Simulation summary

Ni3Pd2IrFe2 (Pmm2, orthorhombic) / PET-OMat-S (machine-learned potential) / bulk modulus: 121 GPa
TiSiC2 (P3m1) / PET-MAD-S 1.6 (machine-learned potential) / bulk modulus: 183 GPa
LaYO3 (P3m1) / DFT-PBE / bulk modulus: 121 GPa
W5Mo2 (Fmmm) / PET-OMat-S (machine-learned potential) / bulk modulus: 280 GPa
PtPdTe2Se2 (P2/m, monoclinic) / PET-OMat-S (machine-learned potential) / bulk modulus: 47 GPa
PtNiGeSi (Pmc21) / PET-OMat-S (machine-learned potential) / bulk modulus: 150 GPa
ZrTi7N4 (Cm) / GFN1-xTB (tight binding) (remark: doubtful: it relaxed to a cell whose proportions differ from the given one's by over 8%) / bulk modulus: 188 GPa
CoCrO3 (R3c, rhombohedral) / PET-OMat-S (machine-learned potential) (remark: not the ground state) / bulk modulus: 194 GPa
TiGeO4 (Cmmm), on the lattice of SnGeO4 / DFT-PBE / bulk modulus: 133 GPa
TiSnS4 (P3m1, trigonal) / PET-MAD-S 1.6+D3(BJ) (machine-learned potential) / bulk modulus: 41 GPa
ScGa6InN8 (P-42m, tetragonal) / PET-MAD-S 1.6 (machine-learned potential) / bulk modulus: 174 GPa
tetragonal GeO2 / AM05 / bulk modulus: 209 GPa [measured: bulk modulus = 265 GPa (rutile type, K' fixed at 4, high-pressure X-ray diffraction)]